Simulation summary

[r2SCAN+U] Zn2Fe3CrO8 (R-3m, #166): max. phonon frequency = 670 1/cm, mean vibrational frequency = 363 1/cm, Debye temperature from the first moment of the phonon density of states = 695 K, largest gap in the vibrational density of states (VDOS) = 0 1/cm, zero-point vibrational energy (ZPVE) = 67.4 meV atom⁻¹, constant-volume specific heat (Cv, 298 K) = 0.557 kJ/(kg K)
[HSE06+SOC] tetragonal AgO, hole carriers: maximum PF/τ at 300 K = 20 ×10¹⁰ W/(m K² s), maximum PF/τ at 600 K = 51 ×10¹⁰ W/(m K² s), maximum PF/τ at 900 K = 73 ×10¹⁰ W/(m K² s)
[r2SCAN+SOC] Cu3PSe3S (Cm) (remark: The undoped crystal's own electrons and holes change the coefficient by 10 μV/K or more up to 10¹⁹ per cm³ at 600 K and up to 10²⁰ at 900 K, and the second set's often at heavier doping and lower temperature too. Those values, of which some even have their sign reversed, hang on the gap, and on giving electrons and holes the same relaxation time. r2SCAN usually makes a gap too narrow. HSE06 gives these bands a gap of 1.10 eV): thermoelectric power of the undoped crystal at 300 K with density-of-states scattering = -473 uV/K, thermoelectric power of the undoped crystal at 600 K with density-of-states scattering = -295 uV/K, thermoelectric power of the undoped crystal at 900 K with density-of-states scattering = -207 uV/K
[HSE06+SOC] minrecordite (CaZn(CO3)2), hole carriers: maximum PF/τ at 300 K = 25 ×10¹⁰ W/(m K² s), maximum PF/τ at 600 K = 39 ×10¹⁰ W/(m K² s), maximum PF/τ at 900 K = 46 ×10¹⁰ W/(m K² s)